Computed values

SnCr3N (R-3m, No. 166) by PBE => magnetic moment per atom 0.00 μB/atom
HfSnSi2O8 (Cm, No. 8) by mBJ => m_h* (harmonic average over directions) 2.761 m0